AFQMC on cohesion (with the RPA's size correction) gives LiSiN (space group P63mc) an E_coh (AFQMC) of 4.40 eV/atom and a relative correlation contribution to the cohesive energy of 43 %. r²SCAN gives Mn2CoNi (space group Fm-3m) a density of 7.89 g cm⁻³, a cohesion energy of 4.21 eV/atom and a N(E_F) of 0.42 per eV per atom. r²SCAN predicts that CsTc3Sb5 (space group P6/mmm) has a bulk modulus K of 28 GPa. GGA-PBE predicts that Li3Ge (space group Fm-3m) has a net magnetization of 0.00 Bohr magnetons per atom.